Crystal; Space group; Case; Functional; Calculated band gap [eV]
PbSnSb₂O₄ICl; Cm; 2:2 superlattice; LDA; 1.72
TiSnS4; P-4m2; 2 + 2 superlattice; HSE06; 1.24